LAK on r2SCAN geometries gives an O atom (bonded to 3 In and 1 Ga; to 2 In and 1 Ga without the defect; 3.05 Å from the defect) at an O vacancy holding two H (charge +2; as one H on metal and a hydroxyl; the missing O was bonded to 2 In and 2 Ga; nearest metals Ga at 1.8 Å, Ga at 1.9 Å, In at 2.7 Å, In at 3.2 Å and Ga at 3.5 Å) in In-Ga-O in the amorphous phase (In:Ga at. ratio 2:1) (remark: such values missed their lab check; a learned potential made the glass; includes a lasting rearrangement of the glass) a NQCC C_Q for ¹⁷O of 3.28 MHz.
LAK on r2SCAN geometries predicts that an O atom (bonded to 2 In and 1 Zn; 3.83 Å from the defect) at an O vacancy holding one H (charge +1; as H on metal; the missing O was bonded to 1 In, 1 Ga and 1 Zn; nearest metals Ga at 1.7 Å, Zn at 1.8 Å, In at 2.3 Å, Zn at 3.4 Å and In at 3.5 Å) in a-InGaZnO (In:Ga:Zn = 5:1:3) (remark: such values missed their lab check; a learned potential made the glass) has a NQCC C_Q for ¹⁷O of 4.01 MHz.
LAK on r2SCAN geometries gives an O atom (bonded to 1 In and 2 Ga; 2.24 Å from the defect) at an O vacancy holding one H (charge -1; as H on metal; the missing O was bonded to 3 Ga; nearest metals Ga at 1.6 Å, In at 2.2 Å, Ga at 2.3 Å, Ga at 2.9 Å and Ga at 3.4 Å) in In-Ga-O in the amorphous phase (In:Ga at. ratio 1:2) (remark: such values missed their lab check; a learned potential made the glass; metals trap two of the electrons, and in HSE06 such forms are almost never as stable as charge +1) a NQCC C_Q for ¹⁷O of 6.20 MHz.
HSE06 on r2SCAN geometries gives an O atom (bonded to 2 Ga and 1 Zn; 3.67 Å from the defect) at an O vacancy (charge +2; the missing O was bonded to 4 Ga; nearest metals Ga at 2.0 Å, Ga at 2.1 Å, Ga at 2.3 Å, Ga at 2.4 Å and Ga at 3.6 Å) in Ga-Zn-O in the amorphous phase (Ga:Zn at. ratio 5:1) (remark: such values missed their lab check; a learned potential made the glass) a NQCC C_Q for ¹⁷O of 5.71 MHz.
r2SCAN predicts that an O atom (bonded to 2 In and 2 Zn; 2.95 Å from the defect) at an O vacancy holding one H (charge +1; as H on metal; the missing O was bonded to 1 In and 2 Zn; nearest metals Zn at 1.7 Å, Zn at 1.9 Å, In at 2.2 Å, Zn at 3.3 Å and Zn at 3.5 Å) in In-Zn-O in the amorphous phase (In:Zn at. ratio 1:1) (remark: such values missed their lab check; a learned potential made the glass) has a NQCC C_Q for ¹⁷O of -1.44 MHz and a quadrupole asymmetry parameter η of 0.88.
HSE06 on r2SCAN geometries predicts that an O atom (bonded to 1 In and 2 Ga at 1.80 to 2.46 Å) in amorphous In-Ga oxide (In:Ga = 1:5) (defect-free, quenched sample 6) (remark: such values missed their lab check; a learned potential made the glass) has a NQCC C_Q for ¹⁷O of -5.12 MHz.
LAK on r2SCAN geometries gives an O atom (bonded to 2 Ga and 1 Zn; 3.11 Å from the defect) at interstitial H (charge -1; as a hydroxyl; nearest metals Ga at 2.4 Å, Ga at 2.7 Å, In at 2.8 Å, In at 3.0 Å and Ga at 3.1 Å) in a-InGaZnO (In:Ga:Zn = 1:4:1) (remark: such values missed their lab check; a learned potential made the glass; metals trap two of the electrons, and in HSE06 such forms are almost never as stable as charge +1) a NQCC C_Q for ¹⁷O of 4.66 MHz.
r2SCAN predicts that an O atom (bonded to 2 In and 1 Zn; 3.13 Å from the defect) at an O vacancy with one H 2.6 Å away (charge -1; as H on metal; the missing O was bonded to 3 In and 1 Zn; the metals nearest to the vacant site are Ga at 1.7 Å, In at 1.7 Å, In at 2.5 Å, In at 2.9 Å and Zn at 3.2 Å) in a-InGaZnO (In:Ga:Zn = 4:1:1) (remark: such values missed their lab check; a learned potential made the glass; metals trap two of the electrons, and in HSE06 such forms are almost never as stable as charge +1) has a NQCC C_Q for ¹⁷O of 5.09 MHz and a quadrupole asymmetry parameter η of 0.31.
HSE06 on r2SCAN geometries predicts that an O atom (bonded to 1 In and 2 Ga; 1.97 Å from the defect) at interstitial H (charge -1; as a hydroxyl; nearest metals Ga at 2.6 Å, Ga at 2.6 Å, In at 2.6 Å, Ga at 2.6 Å and In at 2.7 Å) in a-InGaZnO (In:Ga:Zn = 3:2:1) (remark: such values missed their lab check; a learned potential made the glass; it may ionize in a larger cell; metals trap two of the electrons, and in HSE06 such forms are almost never as stable as charge +1; the sign means little, as η is near 1) has a NQCC C_Q for ¹⁷O of -5.16 MHz.
HSE06 on r2SCAN geometries gives an O atom (bonded to 3 Ga; 3.25 Å from the defect) at an O vacancy holding one H (charge +1; as H on metal; the missing O was bonded to 2 Ga and 1 Zn; nearest metals Ga at 1.6 Å, Zn at 1.9 Å, Ga at 2.1 Å, Zn at 3.4 Å and Zn at 3.7 Å) in Ga-Zn-O in the amorphous phase (Ga:Zn at. ratio 2:1) (remark: such values missed their lab check; a learned potential made the glass) a NQCC C_Q for ¹⁷O of 3.89 MHz.
LAK on r2SCAN geometries predicts that an O atom (bonded to 1 Ga and 2 Zn; 2.75 Å from the defect) at an O vacancy with one H 2.4 Å away (charge -1; as H on metal; the missing O was bonded to 1 Ga and 2 Zn; the metals nearest to the vacant site are Zn at 1.5 Å, Ga at 1.6 Å, Zn at 1.6 Å, Zn at 3.5 Å and Ga at 3.6 Å) in amorphous InGaZnO4 of low density (5.24 g/cm³) (remark: such values missed their lab check; a learned potential made the glass; metals trap two of the electrons, and in HSE06 such forms are almost never as stable as charge +1) has a NQCC C_Q for ¹⁷O of 4.70 MHz.
r2SCAN gives an O atom (bonded to 2 In and 2 Zn at 1.98 to 2.13 Å) in a-InGaZnO (In:Ga:Zn = 3:1:1) (defect-free, quenched sample 5) (remark: such values missed their lab check; a learned potential made the glass) a NQCC C_Q for ¹⁷O of -1.87 MHz and a quadrupole asymmetry parameter η of 0.23.
r2SCAN gives an O atom (bonded to 4 In; 3.22 Å from the defect) at interstitial H (charge -1; as a hydroxyl; nearest metals Zn at 2.5 Å, In at 2.5 Å, Zn at 2.5 Å, In at 2.9 Å and Zn at 3.1 Å) in amorphous In-Zn oxide (In:Zn = 2:1) (remark: such values missed their lab check; a learned potential made the glass; it may ionize in a larger cell; metals trap two of the electrons, and in HSE06 such forms are almost never as stable as charge +1) a NQCC C_Q for ¹⁷O of -2.50 MHz and a quadrupole asymmetry parameter η of 0.59.
LAK on r2SCAN geometries predicts that an O atom (bonded to 2 Ga and 2 Zn; 3.73 Å from the defect) at interstitial H (charge -1; as H on metal; nearest metals Zn at 1.7 Å, Ga at 1.8 Å, Zn at 2.6 Å, Ga at 2.7 Å and Zn at 2.7 Å) in Ga-Zn-O in the amorphous phase (Ga:Zn at. ratio 1:1) (remark: such values missed their lab check; a learned potential made the glass; usually not the lowest form at this charge) has a NQCC C_Q for ¹⁷O of 2.29 MHz.
r2SCAN predicts that an O atom (bonded to 4 Zn at 1.95 to 2.01 Å) in Ga-Zn-O in the amorphous phase (Ga:Zn at. ratio 1:2) (defect-free, quenched sample 7) (remark: such values missed their lab check; a learned potential made the glass) has a NQCC C_Q for ¹⁷O of 1.72 MHz and a quadrupole asymmetry parameter η of 0.51.
LAK on r2SCAN geometries predicts that an O atom (bonded to 3 In and 1 Ga; 3.12 Å from the defect) at an O vacancy holding one H (charge -1; as H on metal; the missing O was bonded to 3 In and 1 Ga; nearest metals Ga at 1.8 Å, In at 2.2 Å, In at 2.4 Å, In at 2.5 Å and Ga at 3.4 Å) in a-InGaZnO (In:Ga:Zn = 2:1:2) (remark: such values missed their lab check; a learned potential made the glass; it may ionize in a larger cell; metals trap two of the electrons, and in HSE06 such forms are almost never as stable as charge +1) has a NQCC C_Q for ¹⁷O of -1.97 MHz.
r2SCAN predicts that an O atom (bonded to 1 In and 2 Ga at 1.88 to 2.15 Å) in amorphous In-Ga-Zn oxide (In:Ga:Zn = 2:3:1) (defect-free, quenched sample 3) (remark: such values missed their lab check; a learned potential made the glass) has a NQCC C_Q for ¹⁷O of 5.72 MHz and a quadrupole asymmetry parameter η of 0.52.
LAK on r2SCAN geometries gives an O atom (bonded to 1 Ga and 2 Zn; 2.91 Å from the defect) at an O vacancy holding two H (charge 0; as two H on metals; the missing O was bonded to 1 Ga and 3 Zn; nearest metals Ga at 1.6 Å, Zn at 2.1 Å, Zn at 2.2 Å, Zn at 3.0 Å and Zn at 3.5 Å) in amorphous Ga-Zn oxide (Ga:Zn = 1:5) (remark: such values missed their lab check; a learned potential made the glass; includes a lasting rearrangement of the glass) a NQCC C_Q for ¹⁷O of 4.87 MHz.
HSE06 on r2SCAN geometries gives an O atom (bonded to 1 In and 2 Ga; 3.56 Å from the defect) at an O vacancy (charge 0; the missing O was bonded to 1 In and 2 Ga; nearest metals Ga at 1.5 Å, In at 1.6 Å, Ga at 2.6 Å, Ga at 3.3 Å and In at 3.4 Å) in In-Ga-O in the amorphous phase (In:Ga at. ratio 1:1) (remark: such values missed their lab check; a learned potential made the glass) a NQCC C_Q for ¹⁷O of 5.48 MHz.
r2SCAN gives an O atom (bonded to 4 In; 3.46 Å from the defect) at an O vacancy holding one H (charge +1; as H on metal; the missing O was bonded to 4 In; nearest metals In at 2.0 Å, In at 2.4 Å, In at 2.5 Å, In at 2.7 Å and Zn at 3.1 Å) in amorphous In-Zn oxide (In:Zn = 5:1) (remark: such values missed their lab check; a learned potential made the glass) a NQCC C_Q for ¹⁷O of -3.10 MHz and a quadrupole asymmetry parameter η of 0.24.
HSE06 on r2SCAN geometries gives an O atom (bonded to 4 Zn; 3.11 Å from the defect) at an O vacancy (charge +2; the missing O was bonded to 2 In and 2 Zn; nearest metals Zn at 1.7 Å, In at 2.2 Å, In at 2.3 Å, Zn at 2.9 Å and Zn at 3.2 Å) in In-Zn-O in the amorphous phase (In:Zn at. ratio 1:2) (remark: such values missed their lab check; a learned potential made the glass) a NQCC C_Q for ¹⁷O of 2.32 MHz.
r2SCAN predicts that an O atom (bonded to 1 In and 2 Zn at 1.88 to 2.06 Å) in amorphous In-Ga-Zn oxide (In:Ga:Zn = 2:1:3) (defect-free, quenched sample 3) (remark: such values missed their lab check; a learned potential made the glass) has a NQCC C_Q for ¹⁷O of 5.20 MHz and a quadrupole asymmetry parameter η of 0.69.